Simulation summary

* gaseous LaCl2(NEt2), name: dichloro(diethylamido)lanthanum: ωB97M-V//ωB97X-D3(BJ) N 2p character of the orbital vacated on vertical ionization 67 %, H 1s character of the orbital vacated on vertical ionization 13 %, La 5d character of the orbital vacated on vertical ionization 9 %, C 2p character of the orbital vacated on vertical ionization 6 %, r_rms of the orbital vacated on vertical ionisation 1.6 Å